Simulation summary

formula & system & theory & remark & reaction threshold energy from thermochemistry at 0 K [eV] \\
\hline
the gas-phase dissociative electron attachment e⁻ + SiMe3(SMe) → SiMe3⁻ + SMe & - & ωB97M-V//ωB97X-D3(BJ) & not checked against measurements & 3.00 \\
the gas-phase dissociative electron attachment e⁻ + MoO2(acac)2 → MoO2(acac)⁻ + acac & acac: acetylacetonato & B2GP-PLYP-D3(BJ)//ωB97X-D3(BJ) & not checked against measurements; a ground state's spin is unsure & 2.34 \\
gas-phase dissociative electron attachment e⁻ + ZnMe(CH2Ph) → ZnMe + CH2Ph⁻ & - & ωB97M-V//ωB97X-D3(BJ) & not checked against measurements & 1.76 \\
gas-phase electron-impact dissociative ionization HfCl(NH$_{3}$) + e⁻ → Cl⁺ + Hf(NH$_{3}$) + 2e⁻ & - & CCSD(T)//ωB97X-D3(BJ) & not checked against measurements & 18.49 \\
gas-phase dissociative electron attachment e⁻ + Ru(CO)4(PMe3) → Ru(CO)3(PMe3)⁻ + CO & - & B2GP-PLYP-D3(BJ)//ωB97X-D3(BJ) & not checked against measurements & 0.25 \\
gas-phase dissociative electron attachment e⁻ + InHMeCl → InHMe⁻ + Cl & - & CCSD(T)//ωB97X-D3(BJ) & not checked against measurements & 2.93 \\
gas-phase electron-impact dissociative ionization CoOBr$_{2}$ + e⁻ → O⁺ + CoBr$_{2}$ + 2e⁻ & - & PBE0-D3(BJ)//ωB97X-D3(BJ) & not checked against measurements & 15.59 \\
production of NSi$_{2}$H$_{6}$⁻ plus SiH$_{2}$ by dissociative attachment of a free electron to vapor-phase SiH$_{2}$(NSi$_{2}$H$_{6}$) & - & PBE0-D3(BJ)//ωB97X-D3(BJ) & not checked against measurements & 0.95 \\
the gas-phase dissociative electron attachment e⁻ + CHF2CF2CH2F → CHF2CF2CHF + H⁻ & parent molecule: 1,1,2,2,3-pentafluoropropane & CCSD(T)//ωB97X-D3(BJ) & not checked against measurements & 3.61 \\
H-atom loss on electron ionization of gaseous PbH$_{2}$ (products: PbH⁺ + H + 2 e⁻) & - & CCSD(T)//ωB97X-D3(BJ) & not checked against measurements & 9.41 \\
gas-phase dissociative electron attachment e⁻ + Sn(OH)(OiPr) → Sn(OiPr) + OH⁻ & - & CCSD(T)//ωB97X-D3(BJ) & not checked against measurements & 2.36 \\
electron-induced heterolytic cleavage GeH$_{3}$(SH) → GeH$_{2}$(SH)⁺ + H⁻ in the gas phase & - & CCSD(T)//ωB97X-D3(BJ) & not checked against measurements & 10.09 \\
the gas-phase dissociative electron attachment e⁻ + GaFI2 → GaFI + I⁻ & - & B2GP-PLYP-D3(BJ)//ωB97X-D3(BJ) & not checked against measurements & -0.05 \\
gas-phase ion-pair formation e⁻ + GaMe3(PH3) → GaMe2(PH3)⁺ + CH3⁻ + e⁻ & - & PBE0-D3(BJ)//ωB97X-D3(BJ) & not checked against measurements & 8.39 \\
gas-phase dissociative electron attachment e⁻ + n-C4F9 → 1-C4F8⁻ + F & parent molecule: nonafluorobutyl radical & PBE0-D3(BJ)//ωB97X-D3(BJ) & not checked against measurements & 2.06 \\
gas-phase dissociative ionization e⁻ + ZrMe2 → ZrMe + CH3⁺ + 2 e⁻ & - & ωB97M-V//ωB97X-D3(BJ) & not checked against measurements; a ground state's spin is unsure & 12.66 \\